{"formula": "cubic YZrCo4", "sg": "No. 216", "xc": "r²SCAN + spin-orbit coupling", "spin magnetisation [T]": 0.47}
{"formula": "monoclinic Eu(OH)I", "sg": "No. 12", "xc": "r²SCAN + spin-orbit coupling", "spin magnetisation [T]": 0.88}
{"formula": "cubic TiCo4Pt", "sg": "No. 216", "xc": "r²SCAN + spin-orbit coupling", "spin magnetisation [T]": 1.02}
{"formula": "cubic HfCo4Rh", "sg": "No. 216", "xc": "r²SCAN + spin-orbit coupling", "spin magnetisation [T]": 1.09}